Simulation summary

With r2SCAN+rVV10, we obtain for RbGaSe₂ (rubidium gallium selenide) (space group C2/c) an E_form of -1.15 eV/atom. With r2SCAN+rVV10, we obtain for Cu₂Al₂Te₃Se (space group C2) a volume per atom of 25.6 Å^3/atom. With r²SCAN, we obtain for Hf₅BSb₃ (space group P6₃/mcm) a net spin moment of 0.00 μ_B/atom. With QSGW with the vertex, we obtain for SrCdB₈O₁₄ (space group Pm) a vertex-corrected QSGW band gap of 7.55 eV and an Eg^dir (QSGW + vertex) of 7.97 eV.